First-principles data

HSE06 on r²SCAN geometries predicts that an O atom (bonded to 1 Ga and 2 Zn; 2.94 Å from the defect) at interstitial H (charge +1; as a hydroxyl; nearest metals Zn at 2.5 Å, In at 2.6 Å, Zn at 2.6 Å, Ga at 2.7 Å and Zn at 2.9 Å) in amorphous InGaZnO₄ with a low mass density of 5.53 g cm⁻³ (remark: such values missed their lab check; a learned potential made the glass; the structure isn't a minimum in HSE06; includes a lasting rearrangement of the glass) has a nuclear quadrupole coupling constant C_Q of ¹⁷O of 5.49 MHz.